r²SCAN gives wurtzite AlN with Fe on 16.7% of the cation sites (stress-free, one quasi-random Al40Fe8N48 cell) (remark: the same calculation in r2SCAN+rVV10 missed its lab check; an electronic state is unsure) a basal-plane high-frequency permittivity ε∞,11, 3 ∥ c of 4.90 and an εzz^∞ (z ∥ c) of 5.18. HSE06 (partly with r²SCAN force constants) + T-matrix and Boltzmann transport gives Mg on Ga's site in wurtzite GaN (P63mc) (charge -1, no free-carrier scattering, averaged over directions) (remark: the same calculation in r2SCAN missed its lab check on dopants that give free carriers; the defect's scattering is probably a little low) a lattice heat conductivity for 1 × 10¹⁷ defects per cubic centimetre at 300 K of 238 W m-1 K-1, a κ_lat(300 K) at a defect concentration of 1×10¹⁸ cm⁻³ of 237 W m-1 K-1, a κ_lat(300 K) at a defect concentration of 1×10¹⁹ cm⁻³ of 225 W m-1 K-1, a lattice thermal conductivity at 300 K for a defect concentration of 1 × 10²⁰ cm⁻³ of 169 W m-1 K-1 and a phonon thermal conductivity at 300 K and a defect density of 1 × 10²¹ cm⁻³ of 78.2 W m-1 K-1. r²SCAN+rVV10 on rescaled rev-vdW-DF2 geometries predicts that Ti replacing one Si atom in the outermost atomic layer of the Si-terminated (112) surface of tetragonal MoSi2 (remark: the same calculation in rev-vdW-DF2 missed its lab check on pure metals) has a substitution energy of Ti for Si relative to bulk Ti and bulk Si of -0.12 eV and a segregation energy E_seg with respect to the same type of site at a depth of 4.4 Å (negative if this site is favoured) of -0.70 eV. scalar-relativistic ωB97M-V predicts that the isolated neutral He–Ru diatomic system (ΔE = E_pair − ΣE_atom, lowest electronic state identified) (remark: not checked against measurements) has an E_int at R = 0.07 Å of 10362.7 eV, an E_int at R = 0.1 Å of 6034.5 eV, an E_int at R = 0.125 Å of 4167.6 eV, an E_int at R = 0.15 Å of 3018.3 eV, an E_int at R = 0.2 Å of 1765.9 eV and an E_int at R = 0.25 Å of 1147.8 eV. RPBE//rev-vdW-DF2 gives the dissociation of adsorbed Nb(CH2)(CH3) into adsorbed Nb(CH3) and CH2 on the Si-terminated NbSi2(10-12) surface an activation barrier relative to the adsorbed reactant of 0.79 eV. r²SCAN+rVV10 predicts that the ligand transfer F* + AlCl(CH3)2 → CH3* + AlFCl(CH3), which hands CH3 to a top Hf atom (originally bonded to 5 F and 3 O; already with 1 CH3 in place of as many F) on m-HfO2(-111) fluorinated to 18.3 F per nm² (cell area 1.31 nm²) (remark: a surface atom is also pulled from its site; the product has a lower form; the starting surface has a lower form; the surface is metastable, as it has a lower form) has an equilibrium length of the newly formed C-Hf bond in the optimized product structure of 2.16 angstrom. HSE gives interstitial H atom in the vicinity of the a-HfO2/a-SiO2 interface (3.8 Å deep in the amorphous HfO2 measured from interface #1, number of bonds: 1 to O for charge +1 e, 3 to Hf for charge -1 e) (remark: one site in one model; this method missed its lab check) a +1/-1 CTL referenced to the VBM of amorphous HfO2 of 3.94 eV, an energy from the +1/-1 transition level up to the amorphous HfO2 CBM of 1.61 eV, a +1/-1 CTL referenced to the VBM of amorphous SiO2 of 4.71 eV and an energy from the +1/-1 transition level up to the amorphous SiO2 CBM of 2.76 eV. harmonic transition-state theory on r²SCAN+rVV10//rev-vdW-DF2 gives the reaction Al(N(CH3)2)(CH3)* → Al(CH3)* + N(CH3)2* on Mo(111) (remark: the same calculation in rev-vdW-DF2 missed its lab check on barriers) a lg(k_fwd/s⁻¹) at 200 °C of 8.0, a lg(k_fwd/s⁻¹) at 300 °C of 9.0, a lg(k_fwd/s⁻¹) at 400 °C of 9.7 and a log₁₀(k_−1/s⁻¹), reverse step, per site with θ = 1 for each reacting adsorbate, T = 300 °C of 8.1. ωB97M-V//ωB97X-D3(BJ) gives the gas-phase dissociation Ir(C5Me5)(C2H4)2 → Ir(C5Me5)(C2H4) + C2H4 (remark: not checked against measurements) a bond dissociation energy (BDE) at 0 K of 2.08 eV. ωB97M-V//ωB97X-D3(BJ) gives the product complex of the gas-phase ligand exchange Ru(C2H5)Cp(CO)2 + AlH(CH3)2 → RuHCp(CO)2 + Al(C2H5)(CH3)2 (S = 0) (remark: not checked against measurements) an enthalpy at 298 K with respect to the infinitely separated reactants of -111.7 kJ mol⁻¹. HSE gives an O vacancy with added F near the interface of amorphous Al2O3 on β-Ga2O3(-201) (z = 1.1 Å into amorphous Al2O3, with z = 0 at interface 1) (remark: one site in one model; a lower structure may be missing; not checked against measurements) a passivation reaction energy (negative if exothermic) exchanging atoms with F2 molecules (Fermi level at mid-gap of β-Ga2O3) of -4.67 eV and a passivation reaction energy (negative if exothermic) from HF, releasing 1/2 H2 (Fermi level at mid-gap of β-Ga2O3) of -1.76 eV. ωB97M-V/SMD//B3LYP-D4 predicts that Si-Si bond cleavage in Si(OH)3-SiH3 (a cluster model of silicon) by NH2O⁻ in aqueous solution (3 added explicit waters, c(etchant) = 1 mol/L, along the associative path) (remark: this method missed its lab check) has a ΔG of the product complex vs. separated reactants (25 °C) of -122.8 kJ mol⁻¹. HSE06 ΔSCF on r²SCAN+rVV10 geometries predicts that an O atom (in C3H9O3Si; bonded to C and O; accepting an H bond from O) of the adsorbed product of the step O-SiMe3* + O3 → O-SiMe2(CH2-OOOH)* (earlier: SiMe3(NMe2) binds at O-H and loses NMe2 as HNMe2) on OH-terminated α-cristobalite SiO2(101) bearing 4.9 single Si–OH groups per square nanometer (surface concentration Γ = 0.61 nm⁻²) (remark: its lab check passed, but had no case like this; the product may have lower forms) has an O 1s core-level binding energy (CLBE, from the surface's pre-adsorption vacuum level, aligned to one measured peak) of 539.67 eV and an O 1s core-level shift with respect to the substrate line of 1.71 eV. HSE gives the O-site N dopant in amorphous InGaZnO (In/Ga/Zn = 2/1/1) (fourfold O site in the pristine host, with Zn at 1.94 Å and In at 2.12, 2.14 and 2.19 Å) (remark: a learned potential made the glass; not checked against measurements, and a related check on crystals missed; a single hole may be bound too weakly; one site in one model) an effective two-electron correlation energy (U_eff) of -0.62 eV. transition-state theory on ωB97M(2)//PBE0-D3(BJ) predicts that the gas-phase reaction Ga(iBu)3 → GaH(iBu)2 + Me2C=CH2 (remark: not checked against measurements) has a log10 of the high-pressure-limit rate constant in s⁻¹ at 200 °C of -1.5, a log10 of the high-pressure-limit rate constant in s⁻¹ at 300 °C of 1.1 and a log10 of the high-pressure-limit rate constant in s⁻¹ at 400 °C of 3.0. rev-vdW-DF2 gives the reaction Ta(N(CH3)2)3(NH3)* → Ta(N(CH3)2)3(NH2)* + H* on N-terminated ε-TaN(10-11) (remark: this method puts whole depositions too far uphill) a ΔE of reaction with adsorbates at infinite separation of -1.70 eV. DFT-LDA predicts that non-polar orthorhombic (Pbcn) HfO2 with Ce on 6.25% of the cation sites, with the dopants filling adjacent cation planes in turn, normal to the polar phase's c axis (stress-free, Hf30Ce2O64 cell) (remark: not checked against measurements) has an energy difference from the polar Pca2_1 phase, E − E(Pca2_1) of 118.1 meV per formula unit. r²SCAN+rVV10 gives F-substituted α-Al2O3(0001) (initially bare, 2.9 O replaced per nm², 2 F per replaced O) (cell area 1.37 nm²) a VBM position of the slab on the absolute vacuum scale of -7.42 eV and a slab EC relative to the vacuum level of -2.12 eV. a collision-limit estimate on ωB97M(2)//PBE0-D3(BJ) gives the gas-phase reaction [RhCl(CO)2]2 → 2 RhCl(CO)2 (remark: not checked against measurements) a log10 of the upper-bound first-order rate constant (s⁻¹) in the high-pressure limit at 200 °C of -8.8, a log10 of the upper-bound first-order rate constant (s⁻¹) in the high-pressure limit at 300 °C of -3.7 and a log10 of the upper-bound first-order rate constant (s⁻¹) in the high-pressure limit at 400 °C of -0.1. r²SCAN on r²SCAN+rVV10 geometries gives the reaction Zr-O + H2O → Zr-OH + H-O of one molecule with one Zr-O bond in vitreous ZrSiO4 (one typical site: 2.23 Å bond, attacked Zr with 7 O neighbors, leaving O with 4 Zr neighbors, angles to the bond 97°, 109° and 140°) (remark: not checked against measurements; a learned potential made the glass; other bonds change too; the search is unsure in glasses with a metal) a reactant complex energy with respect to the isolated molecule and the empty glass of -0.52 eV. r²SCAN predicts that an O vacancy (charge +1; the missing O was bonded to 1 In, 1 Ga and 1 Zn; nearest metals Ga at 1.8 Å, In at 2.1 Å, Zn at 2.7 Å, Zn at 3.0 Å and Ga at 3.4 Å) in amorphous InGaZnO4 (remark: not checked against measurements; a learned potential made the glass; this form is never the stable one in HSE06) has an In, Ga and H hyperfine-induced ESR width (SD of the full spectrum about its centre) of 259.6 mT, an rms width of the whole ESR spectrum from In, Ga and H hyperfine coupling with the dominant nucleus omitted of 34.5 mT and an unpaired-spin participation ratio relative to the cell size (about 170 atoms) of 0.051. ωB97M-V//ωB97X-D3(BJ) gives gaseous Si(O)H⁻ (anion of: hydridooxosilicon) a spin multiplicity of the ground state of 1. r²SCAN predicts that Sn-substituted Pca2₁ Hf0.5Zr0.5O2, 6.25% of cation sites (film orientation (001), biaxial strain -2%, alloy model: one Hf15Zr15Sn2O64 SQS, domain state: single, tensor axes: 1 = long axis, 3 = P direction from the fluorite reference) (remark: not checked against measurements) has an elastic constant C11 of 434 GPa, an elastic constant C22 of 408 GPa, an elastic constant C33 of 419 GPa, an elastic constant C23 of 148 GPa, an elastic constant C13 of 127 GPa and an elastic constant C12 of 188 GPa. rev-vdW-DF2 predicts that AlH(acac) adsorbed on Al/Sc-terminated Al3Sc(111) (acac: acetylacetonate) (remark: this method missed its lab check) has an E_form using solid Al and CH4, H2O and H2 gases as references of 2.63 eV.